DFT results

## Li2Pb2CuB4O10 [C2/c]
HSE06 results
computed band gap Eg: 4.2 eV

## Tc2N [P6_3/mmc]
r2SCAN results
absorption cross section per particle volume (C_abs/V) for a small sphere immersed in water, 400 to 700 nm: 7.0 μm²/μm³
absorption cross section per particle volume (C_abs/V) for a small sphere immersed in water, 700 to 1350 nm: 4.0 μm²/μm³

## NaBi2IrO6 [P21/c]
r2SCAN results
CBM effective mass: 2.20 m0

## CaLaPt2As2 [P-3m1]
r2SCAN results
⟨V_Bader⟩(Ca): 13.6 Å^3
⟨V_Bader⟩(La): 20.9 Å^3
⟨V_Bader⟩(Pt): 25.9 Å^3
⟨V_Bader⟩(As): 22.8 Å^3